Computed values

We ran HSE06 with independent particles on Cu2MgIn2S5 (C2, No. 5) (wavelength: 248) and found that its HSE06 absorption coefficient at 248 nm is 34.22 per μm and its ε_∞ (HSE06-IPA) is 5.63.
We ran r2SCAN meta-GGA on UCo (I2_13, No. 199) (non-spin-polarized) and found that its E_f is -0.13 eV atom⁻¹.